Computed values

According to ωB97M(2)//PBE0-D3(BJ), the gas-phase reaction MoCl4(NCMe)2 + H2 → MoHCl3(NCMe)2 + HCl (NCMe: acetonitrile) (remark: not checked against measurements) has a ΔH_rxn at 298 K of 100.4 kJ mol⁻¹.
According to PBE0-D3(BJ)//ωB97X-D3(BJ), SiH(CH3)3 + SiHCl → CH3Si(CH3)2SiH2Cl (insertion, gas phase) has a Δ_rH(298 K) of -204.7 kJ mol⁻¹.
According to RPBE//PBE0-D3(BJ), the gas-phase reaction RuOF3 → RuOF2 + F (remark: not checked against measurements; a ground state's spin is unsure) has a Δ_rH(298 K) of 314.7 kJ mol⁻¹.
According to ωB97M-V//PBE0-D3(BJ), the gas-phase reaction SnMe3(NEt2) → SnMe3(NHEt) + C2H4 (remark: not checked against measurements) has a ΔH_rxn at 298 K of 77.0 kJ mol⁻¹, a reaction Gibbs energy, Δ_rG, at T = 298 K and p = 1 bar of 25 kJ mol⁻¹, a reaction Gibbs energy, Δ_rG, at T = 500 K and p = 1 bar of -11 kJ mol⁻¹ and a reaction Gibbs energy, Δ_rG, at T = 700 K and p = 1 bar of -47 kJ mol⁻¹.